Within WC, CoCuAl (No. 216) is found to have a DOS near EF (about ±0.4 eV) of 1.095 states/eV per atom and a highest spin moment of any atom of 0.001 μ_B. A neutral Nb-site vacancy (next to 2 C and 4 N) in TiNb4CN4 (No. 12) (periodic cell with 30 atoms) was studied in SCAN, where its DOS near EF (about ±0.4 eV) equals 0.363 states/eV per atom. Within r2SCAN, the neutral H interstitial in TiWMoC2 (No. 160) (periodic cell with 35 atoms) is found to have a DOS near EF (about ±0.4 eV) of 0.541 states/eV per atom. Within WC, Pd substituting for Pt in CoPtNi (P4/nmm) (25% Pd) is found to have a DOS near EF (about ±0.4 eV) of 1.239 states/eV per atom, a spin polarization near the Fermi level of -54.63 %, a net magnetic moment of the simulation cell (spin only) of 10.73 μ_B and a highest spin moment of any atom of 1.758 μ_B. Within PBE, GeSi3C3Sn (No. 25) is found to have a DOS near EF (about ±0.4 eV) of 0.143 states/eV per atom. An Au substitutional on Cu in MgCuAl2 (No. 63) (doped with 12.5% gold) was studied in PBEsol, where its DOS near EF (about ±0.4 eV) equals 0.270 states/eV per atom. Within r2SCAN, Hf3Ge2 (No. 127) is found to have a DOS near EF (about ±0.4 eV) of 0.573 states/eV per atom. A neutral Se interstitial in ordered CuSe0.5Te0.5 (No. 25) (periodic cell with 32 atoms) was studied in LDA, where its DOS near EF (about ±0.4 eV) equals 0.373 states/eV per atom. Within rVV10, a Sn substitutional on Ta in C15 TaV2 (No. 227) (1 of 8 replaced) is found to have a DOS near EF (about ±0.4 eV) of 1.166 states/eV per atom. Within rev-vdW-DF2, Cd4Se3Te (P4/mmm) (remark: doubtful: the average over energy may be far from the value at the Fermi level itself, and can even change the other way) is found to have a DOS near EF (about ±0.4 eV) of 0.353 states/eV per atom. VHf2NbC4 (No. 47) was studied in vdW-DF-cx, where its DOS near EF (about ±0.4 eV) equals 0.390 states/eV per atom. Within PBE, Ti5Al2C3 MAX phase is found to have a DOS near EF (about ±0.4 eV) of 0.365 states/eV per atom. Within r2SCAN, CoPtCu (P3m1) is found to have a DOS near EF (about ±0.4 eV) of 0.779 states/eV per atom, a spin polarization near the Fermi level of -60.18 % and a highest spin moment of any atom of 2.043 μ_B. Within PBE, a neutral Al-site vacancy (site 1 of 4) in Al4N2SbP (No. 6) (periodic cell with 32 atoms) is found to have a DOS near EF (about ±0.4 eV) of 0.159 states/eV per atom. A neutral C vacancy in Mo3C2P (R32) (24-atom cell) was studied in PBE, where its DOS near EF (about ±0.4 eV) equals 0.465 states/eV per atom. A neutral Hf vacancy in Hf2Ta3C5 (Immm) (30-atom cell) was studied in PBEsol, where its DOS near EF (about ±0.4 eV) equals 0.254 states/eV per atom.